Computed values

[HSEsol] ordered chalcopyrite SnZnP₂: calculated minimum direct band gap = 1.74 eV, calculated electronic band gap E_g with SOC included = 1.70 eV, density = 4.61 g/cm³, energy relative to competing phases = -15 meV atom⁻¹ [experiment: band gap 1.45 eV (chalcopyrite, 300 K, direct, undoped), band gap 1.66 eV (298 K, direct), density 4.53 g/cm³ (chalcopyrite, from lattice constants)]
[r²SCAN] Cu₃SiS₄ (I-42m, #121): net spin moment = 0.0 Bohr magnetons per atom
[r²SCAN] Ag₄Mg₄Ba₅(110) surface (I4/m, #87): E_surf = 0.4 J m⁻²
[r²SCAN] Pt₂ScSi(112) surface (Cmcm, #63): E_vac − E_F = 4.6 eV
[HSE06, on the structure from r2SCAN+rVV10, of the electrons alone, at long wavelengths] PdNa₂S₂ (Cmc2₁, #36): Δn (HSE06) = 0.848, n_HSE06 = 2.372
[r2SCAN+rVV10] AgZnGaTe3 (C2221), (101) surface: ionization energy = 5.4 eV
[HSE06] AlHg₂CuTe₄ (I-4, #82), temperature: 300: largest eigenvalue of the κ_l tensor at 300 K (HSE06 + BTE) = 1.63 W/m-K, direction-averaged LTC in the isotopically pure limit at 300 K (phonon BTE at the HSE06 level) = 1.55 W/m-K, fraction of the scattering of heat-carrying phonons arising from four-phonon (4ph) processes in an HSE06 Boltzmann transport calculation at 300 K = 24.0 %, HSE06 BTE mean free path Λ_50 at 50% thermal conductivity accumulation at 300 K = 132.9 nm, κ_L along a at 300 K (HSE06, BTE) = 1.51 W/m-K, lattice thermal conductivity κ_b at 300 K from HSE06 BTE calculations = 1.51 W/m-K
[r²SCAN] Sn₇Ir₅ (I4mm, #107): shear modulus = 68 GPa, modulus of elasticity in tension = 179 GPa